one Hf atom on free-standing graphene with a divacancy whose 4 rim atoms each carry one H (at the transition state for passing through) was studied in r²SCAN+rVV10, where its distance from the sheet's mid-plane equals 0.27 Å, its Bader charge of Hf equals 1.80 e, its Hirshfeld moment of Hf equals 0.00 μB, its net spin moment equals 0 μB, its shortest Hf-C distance equals 2.07 Å and its shortest Hf-H distance equals 2.11 Å.
gaseous LuF2 (name: lutetium difluoride) was studied in ωB97X-D3(BJ), where its Hirshfeld charge on the Lu atom equals 0.72 e, its Hirshfeld charge on each F atom equals -0.36 e, its Hirshfeld spin population on the Lu atom equals 0.97 and its Hirshfeld spin population on each F atom equals 0.01.
Within HSE06 hybrid DFT, F_O in amorphous In-Ga oxide (In:Ga = 2:1) (at an O site originally bonded to Ga at 1.81 Å, In at 2.14 Å, In at 2.28 Å) (remark: a learned potential made the glass; not checked against measurements; one site in one model) is found to have a reaction energy of filling the O vacancy (negative if favourable) (from ½F2, charge 0 when empty and +1 when filled, Fermi level at the conduction band minimum) of -4.78 eV and a reaction energy of filling the O vacancy (negative if favourable) (from ½F2, charge +2 when empty and +1 when filled, Fermi level at the conduction band minimum) of -3.91 eV.
Within B2GP-PLYP-D3(BJ)//ωB97X-D3(BJ), the gas-phase dissociative ionization e⁻ + Rh(iPr-amd)(CO)2 → Rh(CO)2 + iPr-amd⁺ (rearranged) + 2 e⁻ (iPr-amd: N,N'-diisopropylacetamidinato) (remark: not checked against measurements) is found to have a thermochemical threshold energy at 0 K of 9.71 eV.
The reaction Si-F + H2 → Si-H + HF of one molecule with one Si-F bond in fluorine-doped silicate glass (SiOF) with 7 at% F (Si₃₆F₈O₆₈ supercell) (at one 1.59 Å bond picked as typical, with the attacked Si bonded to 1 F and 3 O, and the leaving F to 1 Si) was studied in rev-vdW-DF2 on r²SCAN+rVV10 geometries (remark: barely checked against measurements; the glass is a bond-switching model; probably about 0.2 eV too low, to judge by coupled cluster on molecules), where its transition-state energy (relative to the free gas and the empty glass) equals 2.48 eV and its activation barrier (from the molecule's lowest state beside the bond) equals 2.58 eV.
charge-compensated Ca-doped tetragonal Hf₀.₅Zr₀.₅O₂ (P42/nmc) with Ca on 3.12% of cation sites and vacancies on 1.56% of O sites (clamped to the polar phase's (001) plane at -1% biaxial strain, in its own lowest orientation, one quasi-random Zr16Hf15CaO63 cell) was studied in r2SCAN meta-GGA (remark: not checked against measurements), where its mean optical permittivity equals 4.85.
Within r2SCAN meta-GGA, oxygen interstitial defect in a-In-Ga-O, In/Ga = 1/1 (at a site where it rests at charge 0 as a peroxide ion, with O bonded to Ga at 1.97 Å, In at 2.23 Å, In at 2.53 Å, and O bonded to Ga at 1.85 Å, In at 2.34 Å, Fermi level at the conduction band minimum, against ½O2) (remark: a learned potential made the glass; not checked against measurements, and a related check on crystals missed; a single hole may be bound too weakly; one site in one model) is found to have a formation energy (charge -1) of 0.21 eV.
Within ωB97X-D3(BJ), the RhCl₃ + HCOOH → Rh(HCOO)Cl₂ + HCl TS (protolysis, gas phase) (triplet path) is found to have a Rh-Cl distance (breaking bond) of 2.53 Å, a Rh-Cl Mayer bond order (breaking bond) of 0.47, a H-O distance (breaking bond) of 1.65 Å, a H-O Mayer bond order (breaking bond) of 0.09, a Rh-O distance (forming bond) of 2.02 Å and a Rh-O Mayer bond order (forming bond) of 0.71.
Within DFT-LDA, wurtzite-structure Al₀.₇₅Sc₀.₂₅N with 16.7% of its cation sites occupied by La ((0001) film at -1% biaxial strain, one quasi-random Al28Sc12La8N48 cell) (remark: the same calculation in r2SCAN+rVV10 missed its lab check) is found to have an optical permittivity perpendicular to c of 6.25 and an optical permittivity along c of 6.37.
Within DFT (PBEsol), layer-ordered wurtzite AlN with In on 8.33% of cation sites, all in every second (0001) cation layer (stress-free, Al44In4N48 cell) (remark: the same calculation in r2SCAN+rVV10 missed its lab check) is found to have an optical permittivity perpendicular to c of 4.76 and an optical permittivity along c of 5.00.
the reaction Co(CO)₄(gas) + 2 SiH₄(gas) ⟶ CoSi₂(solid) + 4 CO(gas) + 4 H₂(gas) was studied in optB88-vdW//rev-vdW-DF2 (remark: this method missed its lab check, putting depositions too far uphill), where its electronic reaction energy equals 0.84 eV, its reaction free energy with each gas at 1 bar (200 °C) equals -2.25 eV, its reaction free energy with each gas at 1 bar (300 °C) equals -2.83 eV and its reaction free energy with each gas at 1 bar (400 °C) equals -3.42 eV.
Within RPBE ΔSCF on r²SCAN+rVV10 geometries, a C atom (bonded to 3 H and Ga, and to Mo of the surface) of intact adsorbed GaMe3 on Mo(110)-(2×1) with 0.5 ML of O in threefold hollow sites (coverage 0.89 per nm²) (remark: not checked against measurements; at best metastable, as a reacted form is lower) is found to have a core-level C 1s binding-energy shift (relative to C bonded to 3 H and Ga in gaseous GaMe3, after adding the adsorbate-free surface's work function) of -1.26 eV.
Within rev-vdW-DF2//r²SCAN+rVV10, the reaction Si-H* + BCl3 → Si-BCl2* + HCl on Si(110), with one H on each top Si atom (1.25 nm² cell) (remark: r2SCAN+rVV10 missed its lab check on barriers) is found to have an activation barrier (from the adsorbed state) of 1.83 eV and a transition-state energy (relative to the separated reactants) of 1.55 eV.
the decomposition of surface-bound AlH₂F to surface-bound AlHF and hydrogen adatom on Rh(111) was studied in rev-vdW-DF2, where its Al-H distance in the transition state (breaking bond) equals 2.42 Å, its magnitude of the transition state's imaginary frequency (rigid slab) equals 358 cm-1 and its net Bader charge on the adsorbate in the transition state equals 0.96 e.
Within LAK on r²SCAN geometries, an O atom (bonded to 1 In, 1 Ga and 2 Zn; 3.17 Å from the defect) at an O vacancy holding two H (charge 0; as two H on metals; the missing O was bonded to 1 Ga and 3 Zn; nearest metals Zn at 2.0 Å, Zn at 2.1 Å, Ga at 2.6 Å, Zn at 2.8 Å and Zn at 3.3 Å) in amorphous 1:3:6 indium-gallium-zinc oxide (remark: such values missed their lab check; a learned potential made the glass) is found to have a quadrupole coupling C_Q of ¹⁷O of -2.87 MHz.
Within HSE06 ΔSCF on r²SCAN+rVV10 geometries, an O atom (in a molecule with no bond to the surface; bonded to H and C; accepting an H bond from O, donating an H bond to O) of intact adsorbed 2,2,6,6-tetramethyl-3,5-heptanedione (enol) on α-cristobalite SiO2(101) with 4.9 single silanols per nm² (coverage 0.61 per nm²) (remark: not checked against measurements) is found to have a core-level O 1s binding-energy shift (relative to O bonded to H and C in gaseous Hthd) of 0.75 eV.
Within r²SCAN+rVV10, atomic F adsorbed on fluorinated rutile TiO2(110), with 5.2 terminal F and 5.2 bridging F per nm² (coverage 0.87 per nm²) (remark: the surface is metastable, as it has a lower form; a bond of the surface opens) is found to have a deformation energy of the surface of 3.55 eV, an interaction energy of the deformed adsorbate and surface of -5.61 eV, a nonlocal dispersion term of the adsorption energy of 0.06 eV, a zero-point energy change on adsorption of 0.06 eV and a highest harmonic wavenumber of the adsorbate of 772 cm-1.
the asymmetric 43.2° grain boundary (5 -8 4)/(-10 -2 1) (Σ35) in L12 Al3Lu was studied in PBEsol + Landauer transport (remark: the same calculation in r2SCAN missed its lab check on pure metals' clean boundaries; a form of nearly equal energy has another resistance), where its specific resistance equals 1.82 fΩ m², its mean electron reflection probability (incident from the (5 -8 4) grain) equals 51.5 %, its mean electron reflection probability (incident from the (-10 -2 1) grain) equals 53.1 % and its Landauer conductance per area equals 0.2871 ×10¹⁵ S/m².
Within r²SCAN+rVV10, the reaction Ru(tmm)(CO)3 → Ru(tmm)(CO)2* + CO* (Ru(tmm)(CO)3 = tricarbonyl(trimethylenemethane)ruthenium) at a full inhibitor layer of 1,3-dimethylimidazol-2-ylidene (bound by IMe → C5H7N2* + ½ H2; 3.4 per nm²), less one molecule per cell, on clean Cu(111) surface (1.48 nm² cell) (remark: the inhibitors move aside, over an unknown barrier) is found to have a Bader charge of the reacting Ru atom at the transition state of 0.70 e and a Bader charge of the reacting C atom at the transition state of 0.68 e.
An O atom (neighbours Ga at 1.85 Å (which has 4 O), Ga at 1.85 Å (3 O), Zn at 2.04 Å (4 O); 2.52 Å from the defect) at an O vacancy (charge +1; the missing O was bonded to 2 Ga and 2 Zn; nearest metals Ga at 1.7 Å, Zn at 2.0 Å, Ga at 2.5 Å, Zn at 2.7 Å and Zn at 2.9 Å) in amorphous Ga-Zn oxide (Ga:Zn = 1:1) was studied in LAK on r²SCAN geometries (remark: not checked against measurements; a learned potential made the glass; this form is never the stable one in HSE06), where its isotropic ¹⁷O hyperfine coupling equals -87.0 MHz, its principal ¹⁷O hyperfine value (smallest in size) equals -75.0 MHz, its principal ¹⁷O hyperfine value (middle in size) equals -76.0 MHz and its principal ¹⁷O hyperfine value (largest in size) equals -109 MHz.
TaHCp2 adsorbed on N-terminated ε-TaN(10-11) was studied in RPBE//rev-vdW-DF2 (remark: the same calculation in rev-vdW-DF2 missed its lab check; a pose with a barely broken bond is lower; some starts fell apart, so it may be short-lived), where its formation energy (against Ta(s), CH4(g) and H2(g)) equals 11.41 eV.
Within r²SCAN+rVV10//rev-vdW-DF2, the reaction CHOH* → HCO* + H* on Si-terminated TaSi2(10-12) (remark: not checked against measurements; the surface itself rearranges) is found to have a reaction energy (each species adsorbed separately) of -0.67 eV.
Within rev-vdW-DF2//r²SCAN+rVV10, the etch step *NbF4 + *F → NbF5(g) (the Nb is an adatom, and takes F from the terrace) on Nb(110) with its terrace covered by 0.8 F per nm² (1.23 nm² cell) (remark: not checked against measurements; other bonds change too) is found to have a reaction energy (to the separated products) of 3.38 eV, a reaction energy (to the adsorbed products, before desorption) of 0.20 eV and a desorption energy of the gaseous product of 3.18 eV.
GaN (P6₃mc, hexagonal) (wurtzite structure, under a constant hydrostatic pressure of 8 GPa, in tension along [0001], other stresses relaxed, stress and strain counted from the hydrostatic state) was studied in r2SCAN meta-GGA, where its lowest phonon frequency (over a small supercell's wavevectors without the translations, negative if imaginary, at 15% tensile strain) equals 2.96 THz.
one Cu atom adsorbed on bare NiSi(010) (Pnma, b < a and b < c) was studied in r²SCAN+rVV10 (remark: the thin slab distorts; the surface is metastable, as it has a lower form), where its distance to the nearest Si atom (at the easiest hop's saddle) equals 2.19 Å, its height above the clean surface's outermost atom (at the easiest hop's saddle) equals 1.14 Å, its Bader charge (at the easiest hop's saddle) equals -0.09 e and its magnitude of its Hirshfeld spin moment (at the easiest hop's saddle) equals 0.00 μB.
a neutral C atom interacting with a neutral P atom in vacuum (lowest electronic state found, classical scattering by the repulsive part of the potential, by centre-of-mass energy) was studied in scalar-relativistic LDA (remark: not checked against measurements), where its momentum-transfer cross section (at 100 eV) equals 1.89 Å², its momentum-transfer cross section (at 300 eV) equals 0.940 Å², its momentum-transfer cross section (at 1000 eV) equals 0.389 Å² and its momentum-transfer cross section (at 3000 eV) equals 0.144 Å².
Within CCSD(T)//PBE0-D3(BJ), the gas-phase reaction TeH(OSiMe3) → TeH + OSiMe3 (remark: not checked against measurements; spin-orbit coupling is treated only roughly) is found to have a bond dissociation enthalpy at 298 K of 264.0 kJ/mol.
Within rev-vdW-DF2, the band of the bend of OH bonded to two Al (the 3rd highest in wavenumber of 3 such; one mode per cell) at the reacting site before the step O-H* + SiMe3(NMe2) → O-SiMe3* + HNMe2 on hydroxyl-covered (0001) face of alpha-Al₂O₃ with 15.3 bridged OH groups/nm² (1.4 nm² cell) (remark: such values missed their lab check in r2SCAN+rVV10; less sure, as it couples to atoms that were held) is found to have a harmonic wavenumber of 747 cm-1.
Within r²SCAN+rVV10 on rev-vdW-DF2 geometries, an ordered monolayer of the phosphonic acid C10H6F17O3P (R-PO(OH)2 → RPO3H* + ½ H2, R = 1H,1H,2H,2H-perfluorodecyl) on bare Au(111) surface (3.43 molecules per nm², 1 per cell) (remark: this kind of calculation missed its lab check; such changes were mostly too negative; without the herringbone reconstruction) is found to have a change in work function on coating of 1.01 eV.
N substituting for As in InAs (neutral, 1e20 defects/cm³) was studied in HSE06 (partly with r²SCAN force constants) + T-matrix and Boltzmann transport (remark: the same calculation in r2SCAN missed its lab check), where its lattice thermal conductivity at 300 K (free paths limited by boundaries to 20 nm) equals 2.98 W/(m K), its lattice thermal conductivity at 300 K (free paths limited by boundaries to 100 nm) equals 6.47 W/(m K) and its lattice thermal conductivity at 300 K (free paths limited by boundaries to 1000 nm) equals 13.5 W/(m K).
Within r²SCAN + harmonic transition-state theory, an O vacancy near the interface of amorphous HfO2 on amorphous Al2O3 (0.9 Å into the amorphous Al2O3 from interface 1, total charge +1, reaction: H in the O vacancy → the vacancy + H on a nearby anion) (remark: one path at one site in one model; only H's modes are counted; no tunnelling; not checked against measurements) is found to have a kinetic isotope effect on the forward rate, hydrogen over deuterium (at 125 °C) of 1.5 and a kinetic isotope effect on the forward rate, hydrogen over deuterium (at 400 °C) of 1.5.
the gas-phase reaction e + RhOBr → RhBr + O⁺ + 2e was studied in CCSD(T)//ωB97X-D3(BJ) (remark: not checked against measurements; a large triples correction), where its thermochemical threshold energy at 0 K equals 17.41 eV.